formula & space group & system & theory & DMFT-calculated electronic gap of the paramagnet [eV] & DMFT mass enhancement 1/Z & Sommerfeld coefficient γ per formula unit from DMFT [mJ/(mol K²)] & largest long-lived local moment of the paramagnet along a single axis from dynamical mean-field theory [μ_B] & max. local √⟨m_z²⟩ (DMFT) [μ_B] \\
\hline
Li2CrO3 & Immm & double counting: following, kelvin: 600 & PBEsol+DMFT at 600 K, paramagnetic & 0.0 & 3.8 & 70.1 & 1.9 & 2.33 \\